Computed values

La₂Co₂AlC in No. 71
functional: DFT-r2SCAN
remark: without LO-TO splitting
highest-frequency Γ mode without LO–TO splitting: 825 1/cm

tantalum oxide trifluoride in No. 63
functional: r²SCAN+rVV10
nearest-neighbour bond length d(Ta–F): 1.88 angstrom
nearest-neighbour bond length d(Ta–O): 1.88 angstrom

ilmenite-type nickel titanium trioxide
functional: r²SCAN+U
specific isochoric heat capacity c_v at T = 298 K: 0.605 J g⁻¹ K⁻¹

ferric antimonate in No. 65
functional: r²SCAN+U and HSE06
optical dielectric constant: 4.66
phonon contribution to the static permittivity: 10.2
real part of the refractive index: 2.16
birefringence: 0.191
optical reflectivity at photon energies below E_g: 0.134
α_el: 8.75 Å³ per formula unit

Mg14NiCoO16 in Pmmm, at 600 K
functional: r²SCAN+U
wavenumber below which vibrational modes carry 50% of the heat current: 99 1/cm
wavenumber below which vibrational modes carry 90% of the heat current: 346 1/cm

PrGaO3 in Pnma, at 600 K
functional: DFT-r2SCAN
lattice thermal conductivity along the a axis within a single 100 nm grain: 2.4 W/m·K
single-grain lattice thermal conductivity κ_l (b axis, 100 nm grain): 2.6 W/m·K
c-axis κ_ph within one 100 nm crystallite: 2.7 W/m·K

Ge2TeSe in Pmc21
functional: r²SCAN and r²SCAN+rVV10
optical dielectric constant: 37.3
phonon contribution to the static permittivity: 120
real part of the refractive index: 6.10
birefringence: 1.400
optical reflectivity at photon energies below E_g: 0.516
α_el: 22.4 Å³ per formula unit

Ga5As3S3 in Pmm2, at 300 K
functional: DFT-r2SCAN
median heat-carrier speed in the least thermally conductive direction: 1.4 km/s
κ-weighted median phonon lifetime for transport along the least conductive direction: 65 ps

ScAu2Al in Fm-3m
functional: DFT-r2SCAN
dominant Raman mode frequency: 62 1/cm

CrPSe₄ in No. 12
functional: r²SCAN+rVV10 and PBEsol+U
ω_LO,max: 465 1/cm

tetragonal yttrium dicarbide in No. 139
functional: DFT-r2SCAN
α_a (300 K): 13.2 10⁻⁶/K
α_b (300 K): 13.2 10⁻⁶/K
axial thermal expansivity α_c at 300 K: 4.1 10⁻⁶/K
experiment: linear thermal expansion coefficient 7 10⁻⁶/K (293 to 1273 K)

wurtzite-stannite CZGeS in No. 31
functional: HSE06 with spin–orbit coupling
900 K thermoelectric power (TEP) without doping: -553 μV/K

Hg₂CdTe₂Se in No. 36, electrons in the conduction band
functional: HSE06 with spin–orbit coupling
Seebeck coefficient at 900 K and a carrier concentration of 1e+18 cm⁻³: -152 μV/K
Seebeck coefficient at 900 K and a carrier concentration of 1e+19 cm⁻³: -108 μV/K

vanadium hemicarbide in No. 164
functional: DFT-r2SCAN
remark: without LO-TO splitting
highest-frequency Γ mode without LO–TO splitting: 684 1/cm

BiInSe₂ in No. 160, electrons in the conduction band
functional: HSE06 with spin–orbit coupling
maximum PF/τ at 300 K: 9.5 ×10¹⁰ W/(m K² s)
maximum PF/τ at 600 K: 33 ×10¹⁰ W/(m K² s)
maximum PF/τ at 900 K: 62 ×10¹⁰ W/(m K² s)

calcium scandium oxide in No. 63, electrons in the conduction band
functional: HSE06 with spin–orbit coupling
Seebeck coefficient at 600 K and a carrier concentration of 1e+18 cm⁻³: -573 μV/K
Seebeck coefficient at 600 K and a carrier concentration of 1e+19 cm⁻³: -376 μV/K
Seebeck coefficient at 600 K and a carrier concentration of 1e+20 cm⁻³: -188 μV/K
Seebeck coefficient at 600 K and a carrier concentration of 1e+21 cm⁻³: -60 μV/K